We ran r2SCAN+rVV10 on the ligand transfer F* + BBr3 → Br* + BFBr2, which hands Br to a top La atom (originally bonded to 9 F) on LaF3(0001) slab (simulation cell with a 1.33 nm² cross-section parallel to the surface) and found that its interatomic Br-La distance in the activated complex (bond made by the reaction) is 3.11 Å, its interatomic B-F distance in the activated complex (bond made by the reaction) is 1.34 Å, its interatomic B-Br distance in the activated complex (bond cleaved by the reaction) is 2.32 Å, its F-La interatomic distance at the saddle point, shorter of two bonds the reaction breaks is 3.51 Å, its F-La distance at the transition state, a bond that the reaction breaks, longer of two is 4.01 Å and its lower bound on ν‡, the imaginary frequency at the saddle point is 44 cm⁻¹.
When interstitial oxygen near the interface between amorphous HfO2 and the underlying amorphous InGa3Zn2O8 (d = 3.4 Å from interface 2 into a-HfO2, first shell: 2 Hf / 1 O (charge +2), 3 Hf (charge -2)) is calculated with DFT-HSE06 (remark: one site in one model; the defect moves or rebonds away from this site; its depth differs with its charge; this method missed its lab check), the effective electron correlation energy, U_eff, of the defect in charge state -1 is -0.52 eV.
We ran DD-RSH-CAM on substitutional Re on the Zn site in zinc-blende ZnS (#216) and found that its d_NN(Re–S) at q = 0 is 2.42 Å, its displacement of Re from the lattice site in charge state 0 is 0.03 Å, its d_NN(Re–S) at q = -1 is 2.37 Å and its displacement of Re from the lattice site in charge state -1 is 0.10 Å.
When interstitial oxygen near the 4H-SiC(1-100)/SiO2 interface (depth 5.5 Å in 4H-SiC (interface 2), coordination 1C+1Si for q = 0, 4Si for q = -2) is calculated with TASK (remark: one site in one model; its depth differs with its charge; the same calculation in HSE06 missed its lab check), the thermodynamic transition level ε(0/-2) relative to the 4H-SiC valence band maximum is 2.10 eV.